r²SCAN+rVV10 run on amorphous SiO₂ with 4.1 OH/nm², reaction O-H* + Ru(tmm)(CO)3 → O-Ru(CO)3(tmm·H)* (Ru(tmm)(CO)3 = tricarbonyl(trimethylenemethane)ruthenium) at a full inhibitor layer of butyltrihydroxysilane (bound by Si(nBu)(OH)3 + H* → SiC4H11O2* + H2O; 2.8 per nm²), less one molecule per cell,, lateral cell area: 1.45 nm² (remark: one patch of a glass that a learned potential made; the slab has a lower form) finished: atoms-in-molecules (AIM) charge of the reacting O atom at the transition state = -1.53 e, atoms-in-molecules (AIM) charge of the reacting H atom at the transition state = 0.29 e, atoms-in-molecules (AIM) charge of the reacting Ru atom at the transition state = 0.95 e, atoms-in-molecules (AIM) charge of the reacting C atom at the transition state = -0.26 e